DFT results

r²SCAN predicts that ordered SrBrCl$_{0.5}$I$_{0.5}$ (P3m1) has an atomic volume of 47 Å3/atom. PET-OMat-S (machine-learned potential) gives ordered Si$_{0.5}$Ge$_{0.5}$O$_2$ (P$\bar{4}$2$_1$m) an atomic volume of 9 Å3/atom.